DFT results

Within HSE, B19 WIr in Pmma (-0.8% biaxial strain in the (001) plane) is found to have a computed band gap of 0.00 eV.
AlIn3Se4 in Pm-3m was studied in GGA-PBEsol, where its computed band gap equals 0.00 eV.
Ta3WMo2 in P4/mmm was studied in r²SCAN, where its computed band gap equals 0.00 eV.
Within HSE, TiNbGe2As2 in P4mm is found to have a computed band gap of 0.00 eV.
Within DD-r2SCANH, WSeCl4 in P-1 is found to have a computed band gap of 3.07 eV.
Within HISS, rock-salt ZnO (-0.5% uniaxial strain along [111]) is found to have a computed band gap of 3.82 eV. When unstrained ZnO (phase not stated) is measured, the band gap is 3.2 eV (probably optical gap).
Within HISS, Mo5RhAl2 in P-4m2 is found to have a computed band gap of 0.00 eV.
Lu2TaNbO8 in P2 was studied in HSE, where its computed band gap equals 5.17 eV.